Calculated properties

formula, case, method, formation energy at the VBM for charge state 0 [eV], formation energy at the VBM for charge state -1 [eV]
β-gallium monosulfide, "As at the S position, at the allowed chemical potentials that minimize its formation energy", r2SCAN+rVV10 with HSE06 band edges, 1.43, 1.98